Simulation summary

When Ag2Pt3Se8 (C2/m) is calculated with r2SCAN, the principal component of the electric field gradient at the silver site is -3.17 ×10²¹ V/m² and the EFG asymmetry parameter η at the Ag site is 0.03.
When Ca5Au2Ga2 (Cmce) is calculated with r2SCAN, the principal component of the electric field gradient at the gallium site is -5.83 ×10²¹ V/m², the EFG asymmetry parameter η at the Ga site is 0.22, the magnitude of the Ga quadrupole coupling constant is 24.1 MHz and the highest NQR transition frequency for Ga is 12.2 MHz.
When Sc4O (Pm-3m) is calculated with r2SCAN, the principal component of the electric field gradient at the oxygen site is 0.00 ×10²¹ V/m².
We ran r2SCAN on AgVS2 (P63/mmc) and found that its principal component of the electric field gradient at the sulfur site is 3.32 ×10²¹ V/m², its EFG asymmetry parameter η at the S site is 0.12, its magnitude of the S quadrupole coupling constant is 5.57 MHz and its highest NQR transition frequency for S is 2.79 MHz.
We ran r2SCAN on Ti2Cu3 (I4/mmm) and found that its principal component of the electric field gradient at the titanium site is 1.28 ×10²¹ V/m², its EFG asymmetry parameter η at the Ti site is 0.00, its magnitude of the Ti quadrupole coupling constant is 7.64 MHz and its highest NQR transition frequency for Ti is 1.64 MHz.
When Ag5SeO6 (C2/m) is calculated with r2SCAN, the principal component of the electric field gradient at the selenium site is -4.65 ×10²¹ V/m² and the EFG asymmetry parameter η at the Se site is 0.15.
When C16H12Br2CuN4 (P-1) is calculated with r2SCAN+rVV10, the principal component of the electric field gradient at the copper site is 14.8 ×10²¹ V/m², the EFG asymmetry parameter η at the Cu site is 1, the magnitude of the Cu quadrupole coupling constant is 78.9 MHz and the highest NQR transition frequency for Cu is 45.6 MHz.
We ran r2SCAN on Sc3Nb2C4 (C2/m) and found that its principal component of the electric field gradient at the niobium site is -16.9 ×10²¹ V/m², its EFG asymmetry parameter η at the Nb site is 0.51, its magnitude of the Nb quadrupole coupling constant is 130 MHz and its highest NQR transition frequency for Nb is 21.3 MHz.
When Y8In (I4/mmm) is calculated with r2SCAN, the principal component of the electric field gradient at the indium site is 6.24 ×10²¹ V/m², the EFG asymmetry parameter η at the In site is 0.00, the magnitude of the In quadrupole coupling constant is 117 MHz and the highest NQR transition frequency for In is 19.4 MHz.
When Sc5MgPt4 (P4/mmm) is calculated with r2SCAN, the principal component of the electric field gradient at the magnesium site is 1.42 ×10²¹ V/m², the EFG asymmetry parameter η at the Mg site is 0.00, the magnitude of the Mg quadrupole coupling constant is 6.85 MHz and the highest NQR transition frequency for Mg is 2.06 MHz.
When SrY2TiN4 (Cmcm) is calculated with r2SCAN, the principal component of the electric field gradient at the titanium site is 3.46 ×10²¹ V/m², the EFG asymmetry parameter η at the Ti site is 0.50, the magnitude of the Ti quadrupole coupling constant is 20.6 MHz and the highest NQR transition frequency for Ti is 4.31 MHz.
We ran r2SCAN+rVV10 on Cs2K2OBr2 (I4/mmm) and found that its principal component of the electric field gradient at the cesium site is -12.0 ×10²¹ V/m², its EFG asymmetry parameter η at the Cs site is 0.00, its magnitude of the Cs quadrupole coupling constant is 0.996 MHz, its highest NQR transition frequency for Cs is 0.213 MHz, its principal component of the electric field gradient at the potassium site is -8.19 ×10²¹ V/m² and its EFG asymmetry parameter η at the K site is 0.20.